DFT results

Crystal  Space group  Functional  Average volume per atom [Å³/atom]
BaTaNbO6  Pmc21  PBEsol  13.7